{"formula": "BaF8FeSn2", "sg": "P-1, no. 2", "xc": "r2SCAN+U", "mean Bader basin volume (Ba) [Å³]": 25.0, "mean Bader basin volume (Fe) [Å³]": 10.5, "mean Bader basin volume (Sn) [Å³]": 21.1, "mean Bader basin volume (F) [Å³]": 14.7}
{"formula": "Al2Ca2Mg", "sg": "Immm, no. 71", "xc": "r2SCAN meta-GGA", "mean Bader basin volume (Ca) [Å³]": 16.7, "mean Bader basin volume (Mg) [Å³]": 12.1, "mean Bader basin volume (Al) [Å³]": 44.0}
{"formula": "Rh2YZn", "sg": "Fm-3m, no. 225", "xc": "r2SCAN meta-GGA", "mean Bader basin volume (Y) [Å³]": 12.9, "mean Bader basin volume (Rh) [Å³]": 19.8, "mean Bader basin volume (Zn) [Å³]": 13.3}
{"formula": "In2Mg3Sc4", "sg": "P-3m1, no. 164", "xc": "r2SCAN meta-GGA", "mean Bader basin volume (Sc) [Å³]": 17.3, "mean Bader basin volume (Mg) [Å³]": 13.4, "mean Bader basin volume (In) [Å³]": 45.2}
{"formula": "MnRu6Ta5", "sg": "Immm, no. 71", "xc": "r2SCAN meta-GGA", "mean Bader basin volume (Ta) [Å³]": 13.3, "mean Bader basin volume (Mn) [Å³]": 11.1, "mean Bader basin volume (Ru) [Å³]": 18.0}
{"formula": "RbPbHgBr5", "sg": "C2/c", "xc": "r2SCAN+rVV10", "mean Bader basin volume (Rb) [Å³]": 30.1, "mean Bader basin volume (Pb) [Å³]": 25.6, "mean Bader basin volume (Hg) [Å³]": 26.8, "mean Bader basin volume (Br) [Å³]": 42.0}
{"formula": "RhRu2Y5", "sg": "I4/mcm, no. 140", "xc": "r2SCAN meta-GGA", "mean Bader basin volume (Y) [Å³]": 18.2, "mean Bader basin volume (Ru) [Å³]": 29.5, "mean Bader basin volume (Rh) [Å³]": 39.9}
{"formula": "AlCa3Zn", "sg": "Cmcm, no. 63", "xc": "r2SCAN meta-GGA", "mean Bader basin volume (Ca) [Å³]": 18.1, "mean Bader basin volume (Zn) [Å³]": 42.0, "mean Bader basin volume (Al) [Å³]": 46.9}
{"formula": "MnPd2Pt8", "sg": "C2/m, no. 12", "xc": "r2SCAN meta-GGA", "mean Bader basin volume (Mn) [Å³]": 9.3, "mean Bader basin volume (Pd) [Å³]": 13.9, "mean Bader basin volume (Pt) [Å³]": 16.1}
{"formula": "C9H13NO6", "sg": "P2_1, no. 4", "xc": "r2SCAN+rVV10", "mean Bader basin volume (C) [Å³]": 6.8, "mean Bader basin volume (H) [Å³]": 5.9, "mean Bader basin volume (O) [Å³]": 15.9, "mean Bader basin volume (N) [Å³]": 11.2}
{"formula": "ScMn6GaSn5", "sg": "P-6m2", "xc": "r2SCAN meta-GGA", "mean Bader basin volume (Sc) [Å³]": 12.8, "mean Bader basin volume (Mn) [Å³]": 14.0, "mean Bader basin volume (Ga) [Å³]": 19.9, "mean Bader basin volume (Sn) [Å³]": 24.0}
{"formula": "C14H11Cl2NO", "sg": "P-1", "xc": "r2SCAN+rVV10", "mean Bader basin volume (C) [Å³]": 9.8, "mean Bader basin volume (H) [Å³]": 5.8, "mean Bader basin volume (O) [Å³]": 17.2, "mean Bader basin volume (N) [Å³]": 13.0, "mean Bader basin volume (Cl) [Å³]": 30.8}
{"formula": "In2LaMg2Zn2", "sg": "R-3m, no. 166", "xc": "r2SCAN meta-GGA", "mean Bader basin volume (La) [Å³]": 24.4, "mean Bader basin volume (Mg) [Å³]": 9.1, "mean Bader basin volume (Zn) [Å³]": 22.9, "mean Bader basin volume (In) [Å³]": 37.7}
{"formula": "Ti3Ni4As4", "sg": "Pm", "xc": "r2SCAN meta-GGA", "mean Bader basin volume (Ti) [Å³]": 10.1, "mean Bader basin volume (Ni) [Å³]": 12.5, "mean Bader basin volume (As) [Å³]": 19.7}
{"formula": "Ag2ScSn", "sg": "Pmmn, no. 59", "xc": "r2SCAN meta-GGA", "mean Bader basin volume (Sc) [Å³]": 12.4, "mean Bader basin volume (Ag) [Å³]": 21.3, "mean Bader basin volume (Sn) [Å³]": 25.7}
{"formula": "AsBaSc", "sg": "P4/nmm, no. 129", "xc": "r2SCAN+rVV10", "mean Bader basin volume (Ba) [Å³]": 44.0, "mean Bader basin volume (Sc) [Å³]": 14.2, "mean Bader basin volume (As) [Å³]": 41.0}